Calculated properties

Compound, Symmetry, Theory, Orientation-averaged electron mobility at 300 K [cm² V⁻¹ s⁻¹], "Electron mobility (⊥ c, 300 K) [cm² V⁻¹ s⁻¹]", Electron mobility along the c axis at 300 K [cm² V⁻¹ s⁻¹]
BaPdH2, R-3m, PBEsol on HSE06 bands + spin-orbit coupling, 59.05, 74.80, 27.53